[r2SCAN] MgRe₂N₄(100) slab in Pnnm, orthorhombic (remark: may be polar): surface energy per unit area = 2.55 J/m^2
[r2SCAN] Sc₃Ti₄WN₈ in I4/mmm, tetragonal: formation energy = -1.79 eV atom⁻¹
[r2SCAN] Ni₃IrPt₆B in Cmcm, orthorhombic: formation energy = -0.05 eV atom⁻¹
[r2SCAN] NaMgAlB₂₆C₆N₂₀ in P3, trigonal: magnetic moment per atom = 0.00 μB/atom
[r2SCAN+rVV10] In₃N₂ in P3m1, trigonal: shear modulus = 29 GPa, E = 78 GPa
[r2SCAN+U] HgCrO4 in P21/c: mass per unit volume = 6.06 g cm⁻³, E_hull (compound itself excluded from the hull) = -14 meV per atom [measured: density 6.14 g/cm³]
[r2SCAN] Gd₃Ni₂B₂N₃ in I4/mmm, tetragonal (remark: the magnetic order is undecided): magnetic moment per atom = 0.70 μB/atom
[HSE06] Mg5Bi2Te2 in P42/nmc: computed bandgap = 1.28 eV